{"compound": "rhombohedral Nb3CrN4", "space_group": "R-3m", "method": "GGA-PBEsol", "remark": "doubtful", "D(E) averaged from about 0.2 eV below to about 0.2 eV above E_F [states/eV per atom]": 0.490, "max. atomic spin moment m_s [μB]": 2.118}
{"compound": "trigonal Ni2AgAl3", "space_group": "P3m1", "method": "WC", "D(E) averaged from about 0.2 eV below to about 0.2 eV above E_F [states/eV per atom]": 0.437}
{"compound": "trigonal PbNb2S6", "space_group": "P-31m", "method": "GGA-PBEsol", "D(E) averaged from about 0.2 eV below to about 0.2 eV above E_F [states/eV per atom]": 0.111, "shear modulus (VRH average) [GPa]": 14.17, "Young's modulus E in the Hill approximation [GPa]": 38.45, "second-order elastic constant C11 [GPa]": 84.33, "second-order elastic constant C12 [GPa]": 60.43, "second-order elastic constant C13 [GPa]": 30.21}
{"compound": "orthorhombic V2Cr2Al5", "space_group": "Immm", "method": "LDA+SOC", "D(E) averaged from about 0.2 eV below to about 0.2 eV above E_F [states/eV per atom]": 0.851, "max. atomic spin moment m_s [μB]": 0.789, "maximum absolute m_orb over all atomic sites [μB]": 0.007}